Simulation summary

[r2SCAN] ScPd₄As₂ (space group P4₂/mnm), (001)-oriented surface, 8.0 Å thick layer: mean density of states in a window of roughly ±0.2 eV centred on E_F = 0.695 states/eV per atom
[HSE06] Zr₃Ir₂NiZnAl₂ (space group Cm): mean density of states in a window of roughly ±0.4 eV centred on E_F = 0.449 states/eV per atom
[AM05] Hf₃RhCo₂ (space group P4/mmm) (remark: doubtful): highest spin magnetic moment among all atomic sites = 0.373 μ_B
[WC] B1 YN, point defect Pb_Y, 1 out of 16: computed highest occupied to lowest unoccupied eigenvalue gap = 0.000 eV
[LDA] IrCuZnGa, (100) film, thickness ~10 Å, Ag replacing the outermost Cu atoms (remark: doubtful): mean density of states in a window of roughly ±0.2 eV centred on E_F = 0.395 states/eV per atom
[LDA] Ti₉NbZn₂ (space group P4/mmm): mean density of states in a window of roughly ±0.4 eV centred on E_F = 1.352 states/eV per atom
[r²SCAN+D3(BJ)-ATM] Nb2TiVO8 (space group Cmmm), (010) surface, 10.0 Å film (remark: doubtful: the cells may differ in a second way, such as a distortion that only some of them made, so their differences needn't come from the stated change): total magnetic moment per atom = 0.19 Bohr magnetons per atom
[r2SCAN] ScRhNi4 (space group F-43m), neutral Sc vacancy, 24-atom cell: avg. 1NN radial relaxation around the defect (+ outward, − inward) = -0.032 Å, maximum change in position of a host atom = 0.057 Å
[r2SCAN] Sn₃Cd₂S₅ (space group C2/m): average nearest-neighbor distance around Sn (CN = 6) = 2.885 Å
[vdW-DF-cx] BaMg₂Si₂ (space group I4/mmm), (100)-oriented surface, 13.8 Å thick layer: computed electronic band gap = 0.00 eV
[LDA] Fe5Rh3 (space group Im-3m): elastic constant C44 = 130.5 GPa, highest spin magnetic moment among all atomic sites = 2.911 μ_B, E_MAE (easy axis > 0) = 0.000 meV per atom, magnetocrystalline anisotropy energy density (positive for an easy axis) = 0.000 MJ/m³, local orbital moment on the most magnetic species = 0.073 μ_B, ν (Hill average) = 0.317
[HSE06] Cu2ZnSnS4 (space group I-4), Pt substituting for Zn, 1 in 4 (remark: doubtful: a missing or small moment may come from starting with too little spin, or none): computed largest gap near E_F = 0.408 eV, computed highest occupied to lowest unoccupied eigenvalue gap = 0.000 eV, M_tot per cell = 0.000 μ_B, highest spin magnetic moment among all atomic sites = 0.000 μ_B